Calculated properties

Na2S (space group Pnma) by HSE => net magnetic moment μ 0.00 Bohr magnetons per atom
tetragonal Ba2O6TiZr (space group P4/mmm) by r2SCANh => calculated direct gap E_g^dir 3.23 eV, density 6.16 g/cm^3
orthorhombic F3PbRb (space group Pnma) by HSE => calculated direct gap E_g^dir 5.96 eV
CsNbI3 (space group P63/mmc) by r2SCAN+rVV10 => formation enthalpy -1.03 eV/atom
triclinic Fe6K2O11 (space group P1) by r²SCAN => cell volume per atom 13.9 A^3/atom
cubic Au5Gd4Sn3 (space group P-43m) by r²SCAN => net magnetic moment μ 2.43 Bohr magnetons per atom
rhombohedral AuBi2I (space group R-3m) by r²SCAN => formation enthalpy -0.17 eV/atom
trigonal O6TeWZn (space group P3) by r²SCAN => shear modulus G 32.3 GPa, elastic modulus (E) 80 GPa
rhombohedral Ba2CdO6W (space group R-3) by HSE => cell volume per atom 14.6 A^3/atom
cubic Ni3Se4 (space group Fd-3m) by r2SCAN+rVV10 => maximum atomic magnetic moment μ_max 0.42 μB, magnetic polarization J 0.04 T, magnitude of the spin polarization at the Fermi level 51 %
tetragonal B4FeMnW4 (space group P4/mbm) by r²SCAN => maximum atomic magnetic moment μ_max 2.46 μB, magnetic polarization J 0.01 T, magnitude of the spin polarization at the Fermi level 1 %, energy of the lowest non-ferromagnetic order relative to the ferromagnetic state -74.2 meV per magnetic atom
monoclinic Ni7O8 (space group C2/m) by r2SCAN+U => maximum atomic magnetic moment μ_max 1.67 μB, magnetic polarization J 0.33 T, magnitude of the spin polarization at the Fermi level 100 %, energy of the lowest non-ferromagnetic order relative to the ferromagnetic state -53 meV per magnetic atom